Computed values

compound & space group & system & method & remark & result \\
\hline
ordered In0.5Ga0.5BN2 & I-42m & +0.8% [001] uniaxial strain & PBEsol & - & E(ε) − E(0) 0.576 meV per atom; applied uniaxial stress (σ > 0 for tension) 2.770 GPa \\
Al2NP & R3m & (0001)-plane biaxial strain: -2.4% & HSE06+D3(BJ) & doubtful: the cell isn't fully relaxed & E(ε) − E(0) 14.14 meV per atom; mean biaxial stress (tension positive) -5.976 GPa \\
intermetallic CaScCu2Pb2 & P-3m1 & (0001)-plane biaxial strain: +1.5% & HISS & doubtful & E(ε) − E(0) 4.797 meV per atom \\
pseudocubic Si3P4 & P-43m & (110)-plane biaxial strain: -1.5% & PBEsol & - & E(ε) − E(0) 4.619 meV per atom; mean biaxial stress (tension positive) -2.713 GPa \\